Calculated properties

We ran DFT (r2SCAN) on a dilute Pd solute in CoFe2Se4 (C2/m) (remark: it replaces Co) and found that its dissolution enthalpy under solute-saturated conditions is 0.12 eV, its change in volume on solute incorporation is 5.5 Å³ per solute atom and its magnetic moment of the solute atom is 0.1 Bohr magnetons.

When a dilute As solute in Ir3Si (I4/mcm) is calculated with DFT (r2SCAN) (remark: it replaces Si), the dissolution enthalpy under solute-saturated conditions is 0.83 eV and the change in volume on solute incorporation is 3.0 Å³ per solute atom.

When a dilute Cu dopant in D019 Fe$_{3}$Sn (P6$_{3}$/mmc) is calculated with DFT (r2SCAN) (remark: it replaces Fe), the dissolution enthalpy under solute-saturated conditions is 0.25 eV and the change in volume on solute incorporation is 0.2 Å³ per solute atom.

We ran DFT (r2SCAN) on a dilute O substitutional on N in trigonal C1 Cr6 N2 (P$\bar{3}$1m) and found that its dissolution enthalpy under solute-saturated conditions is 1.15 eV and its change in volume on solute incorporation is 2.0 Å³ per solute atom.

When a dilute Ca dopant in monoclinic Ba1 Ir2 Si2 (P2$_{1}$/c) is calculated with DFT (r2SCAN) (remark: it replaces Ba), the dissolution enthalpy under solute-saturated conditions is 0.62 eV and the change in volume on solute incorporation is -6.2 Å³ per solute atom.

We ran DFT (r2SCAN) on a dilute Ti dopant in full-Heusler Co$_{2}$FeAl (remark: it replaces Fe) and found that its dissolution enthalpy under solute-saturated conditions is 0.22 eV, its change in volume on solute incorporation is 3.8 Å³ per solute atom and its magnetic moment of the solute atom is -0.5 Bohr magnetons.

We ran DFT (r2SCAN) on a dilute W dopant in tetragonal Ca1 La2 Mg3 (P4/mmm) (remark: it replaces Mg) and found that its dissolution enthalpy under solute-saturated conditions is 2.16 eV and its change in volume on solute incorporation is -16.2 Å³ per solute atom.

When a dilute Al solute in 3R-NbSe2 (R3m) is calculated with r²SCAN+rVV10 (remark: it replaces Nb), the dissolution enthalpy under solute-saturated conditions is 1.80 eV and the change in volume on solute incorporation is -0.1 Å³ per solute atom.

We ran DFT (r2SCAN) on a dilute La solute on Nb's site in Nb3B4 (Immm) and found that its dissolution enthalpy under solute-saturated conditions is 3.97 eV and its change in volume on solute incorporation is 13.8 Å³ per solute atom.

When a dilute Pd dopant in cubic Al2 C1 Ta3 (P4$_{1}$32) is calculated with DFT (r2SCAN) (remark: it replaces Al), the dissolution enthalpy under solute-saturated conditions is 0.52 eV and the change in volume on solute incorporation is 0.3 Å³ per solute atom.

We ran DFT (r2SCAN) on a dilute W solute in TaN (P-62m) (remark: it replaces Ta) and found that its dissolution enthalpy under solute-saturated conditions is 0.31 eV and its change in volume on solute incorporation is -0.9 Å³ per solute atom.

We ran DFT (r2SCAN) on a dilute As dopant in orthorhombic Al1 Hf3 N1 (Cmcm) (remark: it replaces Al) and found that its dissolution enthalpy under solute-saturated conditions is 0.19 eV and its change in volume on solute incorporation is -3.6 Å³ per solute atom.

We ran DFT (r2SCAN) on a dilute Si dopant in hexagonal Ga1 Pt1 Th1 (P$\bar{6}$2m) (remark: it replaces Ga) and found that its dissolution enthalpy under solute-saturated conditions is 0.72 eV and its change in volume on solute incorporation is -1.4 Å³ per solute atom.

When a dilute Cr solute in TiCoSi (Pnma) is calculated with DFT (r2SCAN) (remark: it replaces Ti), the dissolution enthalpy under solute-saturated conditions is 0.10 eV, the change in volume on solute incorporation is -2.4 Å³ per solute atom and the magnetic moment of the solute atom is -2.8 Bohr magnetons.

We ran DFT (r2SCAN) on a dilute Co dopant in Nb$_{4}$AlC$_{3}$ MAX phase (remark: it replaces Al) and found that its dissolution enthalpy under solute-saturated conditions is 1.45 eV, its change in volume on solute incorporation is -1.7 Å³ per solute atom and its magnetic moment of the solute atom is 1.9 Bohr magnetons.

When a dilute Cu dopant in rhombohedral Bi3 Se4 (R$\bar{3}$m) is calculated with r²SCAN+rVV10 (remark: it replaces Se), the dissolution enthalpy under solute-saturated conditions is -0.80 eV and the change in volume on solute incorporation is -21.1 Å³ per solute atom.

We ran DFT (r2SCAN) on a dilute Cu dopant in CrB-type NiB (remark: it replaces Ni) and found that its dissolution enthalpy under solute-saturated conditions is 0.84 eV and its change in volume on solute incorporation is 1.6 Å³ per solute atom.

We ran DFT (r2SCAN) on a dilute Ba solute in Ru4Al3B2 (P4/mmm) (remark: it replaces Al) and found that its dissolution enthalpy under solute-saturated conditions is 5.12 eV and its change in volume on solute incorporation is 18.2 Å³ per solute atom.

When a dilute As dopant in orthorhombic Ni$_{2}$Ge is calculated with DFT (r2SCAN) (remark: it replaces Ge), the dissolution enthalpy under solute-saturated conditions is 0.40 eV and the change in volume on solute incorporation is 1.2 Å³ per solute atom.

We ran DFT (r2SCAN) on a dilute Cu dopant in tetragonal B2 Co1 Mg2 Rh5 (P4/mbm) (remark: it replaces Co) and found that its dissolution enthalpy under solute-saturated conditions is -0.09 eV and its change in volume on solute incorporation is -0.7 Å³ per solute atom.

We ran DFT (r2SCAN) on a dilute Au dopant in hexagonal C2 Si1 Ti3 (P6$_{3}$/mmc) (remark: it replaces Si) and found that its dissolution enthalpy under solute-saturated conditions is 0.31 eV and its change in volume on solute incorporation is 5.8 Å³ per solute atom.

When a dilute B substitutional on Ge in tetragonal Ge1 Ti3 (I$\bar{4}$) is calculated with DFT (r2SCAN), the dissolution enthalpy under solute-saturated conditions is 1.00 eV and the change in volume on solute incorporation is -10.3 Å³ per solute atom.

We ran DFT (r2SCAN) on a dilute Nb dopant in rhombohedral Ag2 Al7 Y3 (R$\bar{3}$m) (remark: it replaces Y) and found that its dissolution enthalpy under solute-saturated conditions is 0.96 eV and its change in volume on solute incorporation is -15.3 Å³ per solute atom.

We ran DFT (r2SCAN) on a dilute Cu dopant in hexagonal Rh1 Sm1 Sn1 (P$\bar{6}$2m) (remark: it replaces Rh) and found that its dissolution enthalpy under solute-saturated conditions is 0.10 eV and its change in volume on solute incorporation is 0.5 Å³ per solute atom.